Calculated properties

Q: What does HSE06 hybrid DFT give for AgCd4Al(BF4)4F10 (P-1, #2)?
A: The theoretical least direct gap is 3.52 eV and the theoretical band gap with spin-orbit coupling is 3.49 eV.

Q: What does r2SCAN meta-GGA give for ZnMoN2 (P63/mmc, #194)?
A: The density is 8.05 g/cm³, the energy above competing phases is 22 meV/atom and the cohesive energy is 4.59 eV/atom.

Q: What does r2SCAN meta-GGA give for the (20-21) face of ReAu5Bi3Sb9 (P-3, #147)?
A: The surface energy is 0.56 J/m2.

Q: What does r2SCAN meta-GGA give for Zr8Al4C7S5 (P3m1, #156)?
A: The formation energy is -1.07 eV/atom.

Q: What does r²SCAN+rVV10 give for the (001) surface of Ti(NO3)4 (P21/c)?
A: The surface energy is 0.13 J/m2.

Q: What does r2SCAN meta-GGA give for RbTlCa6Nb16O32 (P2)?
A: The density is 5.66 g/cm³, the energy above competing phases is 33 meV/atom, the cohesive energy is 6.53 eV/atom and the states at Fermi level is 0.08 per eV per atom.

Task: estimate the GW (G0W0 from r²SCAN) result for Na2WO4 (Fd-3m).
Answer: theoretical band gap 7.87 eV

Q: What does HSE06 hybrid DFT give for Ru4GeSi3 (R3)?
A: The theoretical band gap is 0.69 eV.

Q: What does r2SCAN meta-GGA give for a neutral Ge vacancy defect (VGe) in Ti4Ge2N3 (P63/mmc, #194) (germanium chemical potential at its upper limit)?
A: The formation energy is 0.13 eV.

Task: estimate the HSE06 hybrid DFT result for Pt2AsP3 (P21, #4).
Answer: theoretical least direct gap 1.89 eV and theoretical band gap with spin-orbit coupling 1.29 eV

Q: What does r2SCAN meta-GGA give for interstitial H in LiInSi2N4 (Pc)?
A: The volume that one added H atom takes up is 9.5 Å³ and the change of the cell's net moment with one H atom added is 0.93 μB.

Q: What does r2SCAN meta-GGA give for the (100) surface of Ca3Pt2 (P4/mbm)?
A: The work function is 2.88 eV.